Computed values

Crystal  Space group  System  Functional  Result
potassium barium silicide K2BaSi4  Ima2  (001) in-plane biaxial strain of +0.75%  PBE  elastic strain energy 0.351 meV atom⁻¹; average in-plane normal stress (+ tensile, − compressive) 0.238 GPa
TaNbN2  Imm2  -  PBEsol  atomic volume 10.7 Å³ per atom